Compound; Space group; System; Method; Remark; Result; measured
ordered Sn0.1Si0.9; I-4, #82; Sn-site Ga, 1 in 4; r²SCAN; -; "lattice constant a 8.733 Å; lattice constant c 5.525 Å; mean distance from the doped site to its 4 nearest neighbours 2.416 Å; change in volume per atom -1.077 %"; -
Co8RhS8; I4/mmm, #139; Co-site Sn, 1 in 16; r²SCAN; -; "lattice constant a 7.020 Å; lattice constant c 9.940 Å; mean distance from the doped site to its 4 nearest neighbours 2.500 Å; change in volume per atom 3.748 %"; -
Nb3MoCo8; P3m1; Cu substituting for Co (site 4 of 4), 4.17% Cu; r²SCAN; -; "lattice constant a 4.773 Å; lattice constant c 7.820 Å; mean distance from the doped site to its 6 nearest neighbours 2.420 Å; change in volume per atom 0.238 %"; -
Al2Fe3Si3; P-1, #2; Al-site Zr (13-fold site), 1 in 8; r²SCAN; doubtful; "lattice constant a 4.651 Å; lattice constant b 6.353 Å; lattice constant c 7.405 Å; mean distance from the doped site to its 13 nearest neighbours 2.757 Å; change in volume per atom 3.255 %"; -
AlIn4P3Sb2; I-4m2, #119; -; HSE06; -; "lattice constant a 4.300 Å; lattice constant c 30.39 Å"; -
HfO2; Pbcn, #60; -; HSE06; -; "lattice constant a 4.905 Å; lattice constant b 5.742 Å; lattice constant c 5.231 Å; density 9.488 g/cm³; mean distance to the nearest neighbour 2.041 Å; shortest distance between two atoms 2.041 Å"; HfO2 (phase not stated): density 10.01 g/cm³
GaIn2Sr4; -; (10-11) slab, about 14 Å thick (on the ordered crystal's own axes); PBEsol; -; "lattice constant a 5.582 Å; lattice constant b 18.63 Å; mean distance to the nearest neighbour 3.323 Å; height between the outermost atoms 12.79 Å"; -
wurtz-stannite Cu2MgSiS4; -; Si-site Ge, 1 in 4; r²SCAN; -; "lattice constant a 7.563 Å; lattice constant b 6.430 Å; lattice constant c 6.185 Å; mean distance from the doped site to its 4 nearest neighbours 2.237 Å; change in volume per atom 0.878 %"; -
Pd7ScP2; I4/mmm, #139; Pd-site Co (10-fold site), 1 in 35; r²SCAN; -; "lattice constant a 3.954 Å; lattice constant c 19.51 Å; mean distance from the doped site to its 10 nearest neighbours 2.605 Å; change in volume per atom -0.797 %"; -
Ir4LaSe8; R-3m, #166; Se-site P (site 1 of 2), 1 in 16; r²SCAN; -; "lattice constant a 7.579 Å; lattice constant c 18.68 Å; mean distance from the doped site to its 3 nearest neighbours 2.281 Å; change in volume per atom 0.356 %"; -
Hf2ScBa3O9; P-3m1, #164; -; r²SCAN; -; "lattice constant a 5.911 Å; lattice constant c 7.247 Å"; -
Pt6Ge3Si; Amm2; -; r²SCAN; -; "lattice constant a 7.550 Å; lattice constant b 3.481 Å; lattice constant c 12.12 Å; density 14.77 g/cm³; mean distance to the nearest neighbour 2.523 Å; shortest distance between two atoms 2.489 Å"; -
melilite-type FeBa2Ge2O7; -; -; r²SCAN; -; "lattice constant a 8.510 Å; lattice constant c 5.482 Å"; a = 8.475, c = 5.496 Å (melilite type, X-ray diffraction)
TiZr2GeO8; Cmm2, #35; -; r²SCAN; -; "lattice constant a 6.622 Å; lattice constant b 6.630 Å; lattice constant c 6.208 Å"; -
PbCdZn2Se4; I-4; In substituting for Pb, 1 in 4; r²SCAN; -; "lattice constant a 6.138 Å; lattice constant c 11.69 Å; mean distance from the doped site to its 4 nearest neighbours 2.786 Å; change in volume per atom -0.849 %"; -
AuMgSb; I-4m2, #119; Sb-site Sn, under -2% of biaxial strain in the (001) plane, 12.5% Sn; PBEsol; -; "lattice constant a 4.470 Å; lattice constant c 6.584 Å; mean distance from the doped site to its 4 nearest neighbours 2.749 Å; change in volume per atom -0.615 %"; -